First-principles data

Compound & Case & Functional & Remark & Sn–As nearest-neighbour bond length for charge 0 [Å] & off-centre displacement of the Sn atom at charge 0 [Å] \\
\hline
CuAu-ordered GaAlAs$_{2}$ & Sn substitutional on Ga ($\mathrm{Sn_{Ga}}$), ordered alloy & r2SCAN meta-GGA & this charge state isn't settled & 2.66 & 0.10 \\